## exit-channel complex of the gas-phase MoBr$_4$ + AlH$_3$ → MoHBr$_3$ + AlH$_2$Br ligand exchange, triplet
ωB97X-D3(BJ) results
Br–Al Mayer BO (additional inter-reactant bond): 0.64
Hirshfeld group charge Q of the atoms originating from the first reactant: -0.03 e
net spin population on the first reactant fragment: 1.94